Computed values

monoclinic ordered Mg$_{0.75}$Cd$_{0.25}$O in C2/m was studied in DFT-PBEsol, where its hole effective mass (harmonic mean over directions) equals 1.176 m_0.

InAlPAs in R3m (-1.5% biaxial strain in the (0001) plane) was studied in DFT (r2SCAN), where its hole effective mass (harmonic mean over directions) equals 0.215 m_0.

Within DFT (r2SCAN), cubic SrTiO$_3$ in Pm-3m ((111)-plane biaxial strain: -3%) is found to have a hole effective mass (harmonic mean over directions) of 1.141 m_0, a ΔE vs. the undeformed cell of 27.91 meV/atom and an average in-plane stress (tensile positive) of -12.98 GPa.

Within DFT-PBE, monoclinic Mg$_2$CdZnS$_4$ in Pm ((010)-plane biaxial strain: +2.25%) is found to have a hole effective mass (harmonic mean over directions) of 0.464 m_0.

Within GFN1-xTB (tight binding), GaB3N4 in Imm2 (at 3 GPa) (remark: doubtful) is found to have a hole effective mass (harmonic mean over directions) of 1.577 m_0.

monoclinic ZnCdGa$_4$Se$_8$ in C2 (using the ZnCdAl$_4$Se$_8$ cell parameters) was studied in DFT (r2SCAN), where its hole effective mass (harmonic mean over directions) equals 0.370 m_0.

Within GLLB-SC, trigonal CsAu$_3$O$_2$ in P-3m1 (using the CsAg$_3$O$_2$ cell parameters) (remark: doubtful) is found to have a hole effective mass (harmonic mean over directions) of 0.607 m_0.

Within DFT-PBEsol, calcite-type InBO$_3$ ((10-10)-plane biaxial strain: -1.5%) is found to have a hole effective mass (harmonic mean over directions) of 1.452 m_0, a ΔE vs. the undeformed cell of 4.034 meV/atom and an average in-plane stress (tensile positive) of -3.954 GPa.

Ga4B3P7 in Cm (+3% uniaxial strain along [001]) was studied in DFT (LDA), where its hole effective mass (harmonic mean over directions) equals 0.267 m_0.

monoclinic Cd$_3$Sc$_2$SiO$_8$ in Cm was studied in DFT (r2SCAN) (remark: doubtful), where its hole effective mass (harmonic mean over directions) equals 3.115 m_0.

Sr3ZrTi2O9 in P-3m1 (+0.75% shear strain between [11-20] and [0001]) was studied in WC, where its hole effective mass (harmonic mean over directions) equals 1.159 m_0, its ΔE vs. the undeformed cell equals 0.264 meV/atom and its σ$_{shear}$ equals 0.895 GPa.

Within rVV10+U, rhombohedral MgCd$_2$Zn$_2$S$_5$ in R3m is found to have a hole effective mass (harmonic mean over directions) of 0.454 m_0.

Within DFT (LDA), monoclinic ordered Mg$_{0.2}$Zn$_{0.8}$O in Cm ((100)-plane biaxial strain: -2.4%) (remark: doubtful: the differences between the cells may be largely numerical noise or rounding) is found to have a hole effective mass (harmonic mean over directions) of 0.561 m_0.

Within PBE+D3(BJ), α-quartz SiO$_2$ in P3$_2$21 ((11-20)-plane biaxial strain: -0.75%) (remark: doubtful) is found to have a hole effective mass (harmonic mean over directions) of 3.022 m_0.

Sn2GeSeTe2 in P3m1 (+1% biaxial strain in the (0001) plane, other dimensions held) was studied in DFT (LDA) (remark: doubtful: the gap is so narrow that the bands may be inverted), where its hole effective mass (harmonic mean over directions) equals 0.176 m_0.

chalcopyrite CuGaS$_2$ was studied in PBE+D3(BJ), where its hole effective mass (harmonic mean over directions) equals 0.320 m_0. Measurements on it find a hole mass of 0.69 m_e (chalcopyrite).

Within PBE+D3(BJ), 1T-HfS2 in P-3m1 (-1.5% biaxial strain in the (0001) plane) is found to have a hole effective mass (harmonic mean over directions) of 0.610 m_0, a ΔE vs. the undeformed cell of 6.030 meV/atom and an average in-plane stress (tensile positive) of -2.699 GPa.

Within DFT (LDA), rhombohedral Zn$_3$InAlO$_6$ in R3m is found to have a hole effective mass (harmonic mean over directions) of 1.136 m_0.

Within rev-vdW-DF2, monoclinic ordered SnS$_{0.5}$Se$_{0.5}$ in P2$_1$/m is found to have a hole effective mass (harmonic mean over directions) of 0.381 m_0.

Within PBE+U, SrAl2PbO6 in Imm2 (remark: doubtful: the gap is so narrow that the bands may be inverted) is found to have a hole effective mass (harmonic mean over directions) of 1.081 m_0.

GeSi2O6 in C222 (at 6 GPa) was studied in DFT (LDA) (remark: doubtful), where its hole effective mass (harmonic mean over directions) equals 2.285 m_0.

Within rev-vdW-DF2, rhombohedral WMoS$_3$Se in R3m ((0001)-plane biaxial strain: -3%) is found to have a hole effective mass (harmonic mean over directions) of 1.061 m_0, a ΔE vs. the undeformed cell of 29.70 meV/atom and an average in-plane stress (tensile positive) of -8.808 GPa.

Within DFT (LDA), orthorhombic Na3AlCSe in Ima2 is found to have a hole effective mass (harmonic mean over directions) of 1.655 m_0.

Within DFT (r2SCAN), monoclinic ordered Ge$_{0.1}$Si$_{0.9}$ in Cm (at p = 3 GPa) is found to have a hole effective mass (harmonic mean over directions) of 0.215 m_0.